Simulation summary

At the HSE06 on r2SCAN geometries level, an In atom (bonded to 5 O and 1 H; to 6 O without the defect; 2.30 Å from the defect) at an O vacancy holding one H (charge -1; as H on metal; the missing O was bonded to 1 In, 2 Ga and 1 Zn; nearest metals Ga at 1.9 Å, Ga at 2.2 Å, In at 2.3 Å, Ga at 2.9 Å and Zn at 3.0 Å) in amorphous InGaZnO4 of low density (4.75 g/cm³) (remark: such values missed their lab check, which had only other elements; a learned potential made the glass; metals trap two of the electrons, and in HSE06 such forms are almost never as stable as charge +1) shows a ¹¹⁵In nuclear quadrupole coupling constant (C_Q) of -230 MHz.
At the r2SCAN-D4//ωB97X-D3(BJ) level, the gas-phase dissociative ionization e⁻ + AlMe2(vinyl) → AlMe(vinyl)⁺ + CH3 + 2 e⁻ (remark: not checked against measurements) shows a thermodynamic threshold energy at 0 K of 9.60 eV.
At the HSE06 on r2SCAN+rVV10 geometries level, the AbA BaB AcA CbC BcB polytype of 5-layer MoS2 (stacking notation starts at the bottom, capitals mark anions) (remark: not checked against measurements) shows a CBM energy at the K point referenced to the top-surface vacuum level of -4.322 eV, a layer 1 character of the conduction-band minimum (bottom layer = 1) of 0.00 %, a layer 2 character of the conduction-band minimum (bottom layer = 1) of 100 %, a layer 3 character of the conduction-band minimum (bottom layer = 1) of 0.00 %, a layer 4 character of the conduction-band minimum (bottom layer = 1) of 0.00 % and a layer 5 character of the conduction-band minimum (bottom layer = 1) of 0.00 %.
At the binary-encounter-Bethe (BEB) theory on Hartree-Fock orbitals with an ωB97M-V threshold level, gaseous MoHF (name: fluorohydridomolybdenum) (remark: not checked against measurements; Hartree-Fock's electronic state may differ from DFT's) shows an electron-impact ionisation rate coefficient for Maxwellian electrons at kT = 2 eV of 2.5e-16 m³/s, an electron-impact ionisation rate coefficient for Maxwellian electrons at kT = 3 eV of 1.8e-15 m³/s, an electron-impact ionisation rate coefficient for Maxwellian electrons at kT = 5 eV of 1e-14 m³/s and an electron-impact ionisation rate coefficient for Maxwellian electrons at kT = 10 eV of 4.7e-14 m³/s.
According to GGA-PBEsol, the band of the Si-H stretch of SiH bonded to Ge and two Si (one mode per cell) at the reacting site after the step Si2H6(g) → Si2H5* + H* (at two bonded surface atoms (bare Ge and bare Ge)) on Si(110) surface with all other sites capped by H (in-plane cell area of 1.3 nm²) (remark: not checked against measurements; the product may have lower forms; rough, from few k-points) has an infrared band strength per cell, summed over the two in-plane axes of 55 km/mol.
At the scalar-relativistic r2SCAN level, an isolated neutral S–Pb atom pair (lowest-lying state found, unrestricted orbitals) shows a S² expectation value at an internuclear distance of 2.2 Å of 0.00.
At the DD-RSH-CAM level, Mg on Sc's site in ScAl7N8 (Cm) (an ordered alloy) shows a Mg–N nearest-neighbour bond length for charge +1 of 1.95 Å, a magnitude of the Mg displacement from its lattice site for defect charge +1 of 0.06 Å, a Mg–N nearest-neighbour bond length for charge 0 of 1.97 Å, a magnitude of the Mg displacement from its lattice site for defect charge 0 of 0.08 Å, a Mg–N nearest-neighbour bond length for charge -1 of 2.01 Å and a magnitude of the Mg displacement from its lattice site for defect charge -1 of 0.03 Å.
According to scalar-relativistic ωB97M-V, an isolated neutral Ne–La atom pair (lowest-energy state found, with respect to the isolated atoms) (remark: not checked against measurements) has a V(r = 3 Å) of 0.090 eV.
At the rev-vdW-DF2 level, the SiCl4 adsorbate on a bare (001)-oriented slab of β-Mo2N-structured tetragonal W2N (molecularly adsorbed at 0.68 per nm²) (remark: the same calculation in r2SCAN+rVV10 missed its lab check; the surface is metastable, as it has a lower form; at best metastable, as a reacted form is lower in r2SCAN+rVV10; a bond of the surface opens) shows a ΔE_ads (negative means binding) of -2.06 eV.
According to DFT-LDA, a brookite TiO2 supercell of 8 formula units with 2 Ti replaced by In and 1 O removed (energetically preferred among sampled configurations, mechanically free) (remark: the same calculation in r2SCAN+rVV10 missed its lab check; these methods wrongly put other TiO2 phases below rutile; the brookite cell's phonons weren't tested) has a relative energy (rutile = 0) of 40.0 meV per formula unit.
According to HSE, Mo_i diffusion in monoclinic hafnium dioxide (No. 14) (path: the lowest for long-range travel along one line, charge +2) (remark: a rival form or path lies close; the supercell may bias an open shell's anisotropy; not checked against measurements) has a rate of change of the diffusion barrier with equibiaxial tensile strain in the (001) plane of -126 meV/% and a strain derivative of the migration barrier for uniaxial stress along [100] (tensile strain positive) of -113 meV/%.
At the r²SCAN level, wurtzite Al0.75Sc0.25N with La on 16.7% of the cation sites ((0001) film at 0% biaxial strain, one quasi-random Al28Sc12La8N48 cell, single domain) (remark: not checked against measurements) shows an elastic stiffness C11 of 220 GPa, an elastic stiffness C12 of 126 GPa, an elastic stiffness C13 of 112 GPa, an elastic stiffness C33 of 215 GPa and an elastic stiffness C44 of 66 GPa.
At the B2GP-PLYP-D3(BJ)//ωB97X-D3(BJ) level, electron-impact ion-pair formation from gas-phase Ni(CO)3(N2) producing Ni(CO)3⁻ and N2⁺ (remark: not checked against measurements; spin-contaminated) shows a thermodynamic threshold energy at 0 K of 15.39 eV.
At the scalar-relativistic CCSD(T) level, an isolated neutral V–Se atom pair (lowest-lying state found, unrestricted orbitals) (remark: unlike r2SCAN's) shows a net number of unpaired spins at a separation of 1 Å of 1 and a net number of unpaired spins at a separation of 1.5 Å of 1.
Experimentally, PtSi (Pnma) has a work function of 5.4 eV (300 K). At the r2SCAN+rVV10//rev-vdW-DF2 level, orthorhombic platinum monosilicide(201) surface (No. 62) (outer planes as cut: Si/Pt/PtSi/PtSi at depths of 0.0/0.3/0.6/1.7 Å, axes: 5.7 × 3.6 × 6.0 Å) (remark: not checked against measurements) shows an E_vac − E_F of 5.05 eV.
At the ωB97M-V/SMD//B3LYP-D4 level, the first transition state in the aqueous cleavage of the Si-O bond of Si(OH)F2-OSi(OH)3 (a cluster model of SiO2) by acid hydrolysis with H3O⁺ (3 further explicit waters, etchant at 1 mol/L, associative path; at this point: Si-O forms) shows a Wiberg bond order between the central Si and the leaving O of 0.74, an IAO-derived charge of the silicon center of 2.06 e, an IAO atomic charge on the departing O atom of -1.01 e and a Si-O Wiberg bond order (forming bond) of 0.12.
According to r2SCAN-D4//PBE0-D3(BJ), the gas-phase reaction PdCp(allyl) + HF → PdCpF + propene (remark: not checked against measurements; a ground state's spin is unsure) has a reaction enthalpy at 298 K of 121.4 kJ mol⁻¹.
At the HSE06 (relaxed in HSE06) level, an O vacancy in amorphous In-Ga-Zn oxide (In:Ga:Zn = 1:4:1) (174-atom sample no. 5, Fermi level at the conduction band minimum, against ½O2) (remark: a learned potential made the glass; not checked against measurements) shows a formation energy of the energetically most favourable site, charge +2 of 2.66 eV and a formation energy of the energetically most favourable site, charge 0 of 2.02 eV.
At the r²SCAN level, a Ni-for-Ti substitution (Ni_Ti) in tetragonal perovskite barium titanium oxide (remark: the perfect host is probably unstable at 0 K) shows a N_unpaired (q = 0) of 0.0, a N_unpaired (q = -2) of 2 and a local magnetic moment on the Ni atom in charge state -2, within its PAW sphere of 1.66 Bohr magnetons.
Experimentally, PtSb (P63/mmc) has a = 4.13 Å (NiAs type, X-ray diffraction). According to GGA-PBEsol, stumpflite (PtSb) has a lattice parameter along the a axis of 4.170 Å and a lattice parameter c of 5.472 Å.
At the vdW-DF2 level, AlCl3 adsorbed on the bare (111) facet of Ag (molecularly adsorbed at 0.87 per nm²) (remark: the same calculation in r2SCAN+rVV10 missed its lab check) shows an E_ad referenced to 0.5 Al2Cl6 of -0.14 eV.
At the LAK on r2SCAN geometries level, a Zn atom (bonded to 4 O; 3.68 Å from the defect) at interstitial H (charge -1; as a hydroxyl; nearest metals Zn at 2.4 Å, Zn at 2.5 Å, In at 2.6 Å, In at 2.6 Å and In at 2.7 Å) in amorphous In-Ga-Zn oxide (In:Ga:Zn = 2:1:3) (remark: such values missed their lab check; a learned potential made the glass; metals trap two of the electrons, and in HSE06 such forms are almost never as stable as charge +1; includes a lasting rearrangement of the glass) shows a zinc-67 quadrupolar coupling C_Q of 15.7 MHz.
At the r2SCAN+rVV10 level, HCHO adsorbed on α-cristobalite SiO2(101) with 2.4 OSiMe3 and 2.4 OH per nm² (coverage 0.61 per nm², reacted: C2H5O (with CH3 from the surface, on Si)) (remark: not checked against measurements; one of several forms of this termination; other products may be lower) shows an energy change on reactive adsorption of the gas-phase molecule (negative if exothermic) of -2.40 eV.
According to r2SCAN+rVV10//rev-vdW-DF2, Al(CH3)3(a) → Al(CH3)2(a) + CH3(a) on the molybdenum (321) surface (remark: the same calculation in rev-vdW-DF2 missed its lab check; no saddle was found on the path; the top lies below the separated reactants or products) has an energy barrier of the proposed pathway from the adsorbed reactant of -0.02 eV and an E_max of the proposed path vs. gas-phase reactant of -2.86 eV.
According to GGA-PBEsol, an Ir substitutional (Ir_Co) in fcc cobalt metal has a solute local moment of 0.5 Bohr magnetons and a change in total magnetic moment due to the defect of -1.1 Bohr magnetons.
According to ωB97M-V//PBE0-D3(BJ), the gas-phase reaction [HfF4]2 → 2 HfF4 (remark: not checked against measurements) has a heat of dissociation at 298 K of 100.7 kJ mol⁻¹, a ΔG (298 K, 1 bar) of 56 kJ mol⁻¹, a ΔG (500 K, 1 bar) of 23 kJ mol⁻¹ and a ΔG (700 K, 1 bar) of -11 kJ mol⁻¹.
At the DFT-LDA level, Zr-substituted perovskite CaTiO3 (5 Zr on Ti sites per 8 formula units) (P1, one SQS, σ_ij = 0, pseudocubic frame with a ≤ b ≤ c) (remark: the same calculation in r2SCAN+rVV10 missed its lab check; the cell is polar, so this may be a frozen ferroelectric's response) shows a soft TO mode frequency for E ∥ a of 72 cm-1, an ω_soft (E ∥ b) of 203 cm-1, a wavenumber of the soft transverse optical phonon polarised along c of 182 cm-1, a relative weight of the soft mode in the phonon part of the permittivity (E ∥ a) of 0.25, a ratio of the soft-mode dielectric strength to the ionic permittivity along b of 0.26 and a ratio of the soft-mode dielectric strength to the ionic permittivity along c of 0.13.
At the one-shot HSE06 on r2SCAN+rVV10 orbitals and geometries level, an isolated slab with 3 metal-atom layers built from bulk P21/c Hf0.5Zr0.5O2 in the (110) orientation (Hf and Zr ordered on alternating planes, unpassivated) (remark: this method missed its lab check; it may have no barrier to the lower form; only metastable; the k-mesh can miss a band edge) shows an ionisation potential from the bulk valence band maximum at the higher-vacuum-level face of 6.71 eV and an IE from the bulk valence band edge (lower-E_vac face) of 6.67 eV.
According to binary-encounter-Bethe (BEB) theory on Hartree-Fock orbitals with an ωB97M-V threshold, gaseous ZnF(NH2) (name: amidofluorozinc) (remark: not checked against measurements) has an electron-impact total ionization cross section (TICS) at 12 eV of 0.211 Å², an electron-impact total ionization cross section (TICS) at 15 eV of 0.560 Å², an electron-impact total ionization cross section (TICS) at 20 eV of 1.60 Å², an electron-impact total ionization cross section (TICS) at 30 eV of 3.38 Å², an electron-impact total ionization cross section (TICS) at 50 eV of 5.22 Å² and an electron-impact total ionization cross section (TICS) at 70 eV of 5.91 Å².
At the HSE06 on r2SCAN geometries level, a Zn atom (bonded to 4 O at 1.90 to 2.13 Å) in a-InGaZnO (In:Ga:Zn = 1:1:2) (melt-quench model no. 5, without defects) (remark: such values missed their lab check; a learned potential made the glass; the sign means little, as η is near 1) shows a zinc-67 quadrupolar coupling C_Q of 27.6 MHz.
At the optB88-vdW//rev-vdW-DF2 level, CCHO(ads) → HCO(ads) + C(ads) on Ru(0001) (remark: not checked against measurements) shows a reaction energy at infinite separation of the adsorbed species of -0.03 eV.
According to rev-vdW-DF2, CCCCC adsorbed on the (100) facet of RuAl with Al as the terminating layer has a shortest interfacial C–Al bond, adsorbate C to surface Al of 2.10 Å and a max. C-C bond length (adsorbate) of 1.38 Å.